compound, space group, case, theory, result
delafossite AgInO2, R-3m, "neutral Ag-on-In antisite, 28-atom cell, from the pure elements", PET-OMat-S (machine-learned potential), ΔEf 4.4 eV
rock-salt scandium bismuthide (001) surface, No. 225, 8.9 Å thin film, BLYP, average DOS within approximately ±0.2 eV of the Fermi level 0.172 states/eV per atom
Ta3NbC2, No. 10, -, r²SCAN, formation energy -0.7 eV/atom
Ti3NbAl2C2, No. 156, "chlorine atom occupying a carbon lattice site (next to 6 Ti), 1-in-8 replacement", PBE, unit cell dimension a 3.095 Å; lattice parameter c 13.85 Å; average of the 6 shortest interatomic distances from the doping site 2.295 Å; change in average atomic volume 1.672 %